DFT results

WSeS (C2/m), (001) surface by HSE06, as a correction to r2SCAN+rVV10 => ionisation energy by HSE06 at the most stable face 5.39 eV, electron affinity by HSE06 3.88 eV